DFT results

RPBE predicts that a Si dangling bond (backed by two Si and one O) near the interface of HfO2/SiO2 on Si(001) (0.6 Å into the Si from interface 1, the upper (001) face of Si against SiO2, total charge 0, reaction: Si-H + HCl → Si-Cl + H2) (remark: one path at one site in one model; not checked against measurements) has an initial-state energy relative to the isolated neutral passivated site and gas-phase HCl of -0.08 eV, a transition-state energy relative to the isolated neutral passivated site and gas-phase HCl of 2.70 eV and a ΔE_rxn (separated reactants → separated products) of 0.02 eV.
RPBE gives Si dangling bond back-bonded to one Ge, one O and one Si near the interface of HfO2/SiO2 on Si0.75Ge0.25(001) pseudomorphically strained to Si (0.6 Å into the Si0.75Ge0.25 from interface 1, the upper (001) face of Si0.75Ge0.25 against SiO2, total charge 0, reaction: Si-H + HCl → Si-Cl + H2) (remark: one path at one site in one model; an end point may not be fully relaxed; not checked against measurements) an initial-state energy relative to the isolated neutral passivated site and gas-phase HCl of -0.09 eV, a transition-state energy relative to the isolated neutral passivated site and gas-phase HCl of 2.73 eV, an energy of the final configuration relative to an isolated uncharged passivated centre and one HCl molecule in vacuum of 0.62 eV and a ΔE_rxn (separated reactants → separated products) of 0.07 eV.
HSE predicts that a near-interface Si dangling bond with two C and one N back-bonds at nitrided SiO2 on 4H-SiC(11-20) (0.6 Å into the 4H-SiC from interface 1, total charge 0, reaction: Si-H + HCl → Si-Cl + H2) (remark: one path at one site in one model; not checked against measurements) has an initial-state energy relative to the isolated neutral passivated site and gas-phase HCl of 1.60 eV, a transition-state energy relative to the isolated neutral passivated site and gas-phase HCl of 2.30 eV, an energy of the final configuration relative to an isolated uncharged passivated centre and one HCl molecule in vacuum of 0.62 eV and a ΔE_rxn (separated reactants → separated products) of -0.38 eV.
r²SCAN gives a Si dangling bond (backed by three Si, a model of the Pb1 centre) near the interface of Si(001)/SiO2 system (0.6 Å into the Si from interface 2, total charge 0, reaction: Si-H + HCl → Si-Cl + H2) (remark: one path at one site in one model; not checked against measurements) an initial-state energy relative to the isolated neutral passivated site and gas-phase HCl of 0.69 eV, a transition-state energy relative to the isolated neutral passivated site and gas-phase HCl of 1.72 eV, an energy of the final configuration relative to an isolated uncharged passivated centre and one HCl molecule in vacuum of 0.05 eV and a ΔE_rxn (separated reactants → separated products) of -0.33 eV.